α-cristobalite SiO2(101) with 4.9 single silanols per nm², band of the O-H stretch of OH bonded to Hf and Si (one mode per cell) at the reacting site before the step O-HfCl(OH)2* + H2O → O-Hf(OH)3* + HCl (earlier: HfCl4 binds at O-H and loses Cl as HCl, then H2O replaces the grafted group's Cl with OH, releasing HCl (twice)), 1.6 nm² cell
functional: rev-vdW-DF2
bond length averaged over the stretching bonds: 0.980 Å

vacancy of O at the head-to-tail 90° domain wall on (011) in polar orthorhombic (Pca21) HfO2, a twin that exchanges b and c, by the operation (a,c,b), charge 0, defect at (0.25, 0.75, 0.25) of the non-polar parent's cell, O site 3-fold in one domain and 4-fold in the other, one defect per 74 Å² of wall
functional: PBEsol on r²SCAN+rVV10 geometries
remark: not checked against measurements; the wall slides freely from some places
binding energy between defect and domain wall, Eb > 0 for attraction: 0.221 eV

dihafnium silicide [I4/mcm], C on Si's site near Si on Hf's site
functional: r²SCAN
Δr(C, nearest ideal Si site): 0.52 Å

trigonal LN, substitutional Br on the O site
functional: DD-RSH-CAM
shortest Br–O separation, defect charge +7: 1.63 Å
off-center displacement of Br (charge state +7): 2.09 Å
shortest Br–O separation, defect charge +5: 1.69 Å
off-center displacement of Br (charge state +5): 1.56 Å
shortest Br–Li separation, defect charge +1: 2.29 Å
off-center displacement of Br (charge state +1): 0.41 Å

c-silicon, defect pair of Cr in an interstitial position and Au at a substitutional site, net spin 2 μB at charge +1 and 3 μB at charge 0
functional: DD-r²SCAN
remark: may be a broken-symmetry spin state; such values missed their lab check
full width at half maximum of the emission band at 0 K for electron capture at charge +1: 0.11 eV
photoluminescence linewidth at 0 K for recombination of a valence-band hole with the defect in charge state 0: 0.10 eV

product-side complex in the gas-phase protolytic ligand exchange MoH(O)2Br + H2 → MoH2(O)2 + HBr, singlet
functional: ωB97M-V//ωB97X-D3(BJ)
remark: not checked against measurements
enthalpy relative to the separated reactants at 298 K: 105.1 kJ/mol

3C-silicon carbide, substitutional Zn on the Si site, net spin 2 μB at charge 0 and 1 μB at charge -1
functional: r²SCAN
remark: the carrier changes its orbital on the way; from an extrapolated curve; such barriers missed their lab check, and real ones can be far lower
classical electron capture barrier at charge 0 from the configuration coordinate diagram: 1.57 eV
nonradiative electron capture barrier in the Marcus approximation, charge state 0 before capture: 1.06 eV
hole capture barrier Eb (classical, CCD, initial charge state q = -1): 0.23 eV
Marcus barrier for hole capture in charge state -1: 0.14 eV

baddeleyite (zirconium dioxide), defect pair of substitutional Ge on the Zr site and substitutional F on the O site, in its lowest form at each charge
functional: HSE
remark: not checked against measurements
defect level E(+1/-1) − Ev, hydrostatic strain with ΔV/V₀ = -1.5%: 3.646 eV
defect level E(+1/-1) − Ev, hydrostatic strain with ΔV/V₀ = +1.5%: 3.488 eV
ε(+1/-1) − E_VBM at -2% biaxial (001) strain: 3.874 eV
ε(+1/-1) − E_VBM at +2% biaxial (001) strain: 3.355 eV
(+1/-1) charge transition level above the VBM at -1% strain under uniaxial stress along [100]: 3.618 eV
(+1/-1) charge transition level above the VBM at +1% strain under uniaxial stress along [100]: 3.496 eV

β-silicon nitride, defect pair of substitutional B on the Si site and substitutional Al on the Si site, charge -1, spin 1/2, about Cs symmetry, nucleus: Si with 4 N at 1.73 to 1.76 Å, 3.22 Å from the atom with the most spin, mean of 2 alike
functional: DD-PBE0 on HSE06 geometries
remark: the isotropic part lacks core polarization
isotropic HFCC of ²⁹Si: 3.64 MHz
anisotropic ²⁹Si hyperfine constant b (A∥ = a + 2b): -0.59 MHz

Ni solute at the fcc Cu Σ5 (001) twist boundary, 1.56 solute atoms per nm²
functional: RPBE
remark: the same calculation in r2SCAN missed its lab check; the solute's site lies off the boundary plane
min. E_seg, E(most stable segregation site) − E(most stable site in bulk Cu): 0.01 eV

Pca2₁ Hf0.5Zr0.5O2 with 6.25% Lu on cation sites, compensated by vacancies on 1.56% of O sites, (001) film at +2% biaxial strain, one quasi-random Hf15Zr15Lu2O63 cell, lowest unconstrained path found for polarization reversal in 32 formula units
functional: r²SCAN+rVV10
remark: not checked against measurements; the path passes a structure below both polar states
activation barrier for ferroelectric switching: 12.7 meV per formula unit

reaction Rh(MeCp)(chd)(g) + 6 NH3(g) → Rh(s) + C6H6(g) + 6 HCN(g) + 21/2 H2(g), chd: 1,3-cyclohexadiene
functional: rev-vdW-DF2
remark: this method missed its lab check, putting depositions too far uphill
reaction energy (electronic): 12.55 eV
free energy change of the reaction at 200 °C, 1 bar of each gas: 3.39 eV
free energy change of the reaction at 300 °C, 1 bar of each gas: 1.99 eV
free energy change of the reaction at 400 °C, 1 bar of each gas: 0.56 eV

alpha-beryllia, Fe in an interstitial position
functional: DD-RSH-CAM
shortest Fe–Be separation, defect charge -2: 1.84 Å
shortest Fe–Be separation, defect charge -4: 1.83 Å

β-gallium(III) oxide [C2/m], substitutional Be on the Ga site, on the Ga site with 4 O neighbours at a mean 1.84 Å, net spin 1 μB at charge 0 and 0 μB at charge -1
functional: r²SCAN
remark: such values missed their lab check
effective phonon energy ħΩ in charge state 0, along the 0/-1 configuration coordinate: 30 meV
E_rel (q = -1, from the q = 0 geometry): 1.18 eV
Huang–Rhys factor on the q = -1 potential energy surface, starting from the q = 0 structure: 24
effective phonon energy ħΩ in charge state -1, along the 0/-1 configuration coordinate: 43 meV
full width at half maximum of the emission band at 0 K for electron capture at charge 0: 0.61 eV

a-In–Ga–Zn–O with cation ratio In:Ga:Zn = 4:2:3, In atom (neighbours O at 2.00, 2.05, 2.07 and 2.08 Å; nearest metal Ga at 3.17 Å; 2.9 Å from the defect) at an O vacancy holding one H (charge 0; as H on metal; the missing O was bonded to 2 In and 1 Zn; nearest metals Zn at 1.9 Å, In at 1.9 Å, In at 2.9 Å, In at 2.9 Å and Ga at 3.2 Å)
functional: r²SCAN
remark: not checked against measurements; a learned potential made the glass; this method's Ga and In couplings were 30 to 70% too small in two measured radicals; the isotropic part lacks core polarization; this form is never the stable one in HSE06
Fermi contact term for ¹¹⁵In: -29.3 MHz
smallest-magnitude principal value of the ¹¹⁵In hyperfine tensor: -28.6 MHz
¹¹⁵In A-tensor principal value (middle by absolute value): -28.8 MHz
¹¹⁵In A-tensor principal value (largest by absolute value): -30.7 MHz

wurtzite AlN [P63mc], O on N's site next to Sc on Al's site, charge 0, spin 1/2, about C1 symmetry, nucleus: Al with 4 N at 1.87 to 1.90 Å, 5.31 Å from the atom with the most spin
functional: PBEsol on HSE06 geometries
e²qQ/h of ²⁷Al: 2.00 MHz
spin density integrated over the atom's Voronoi cell: 0.012 electrons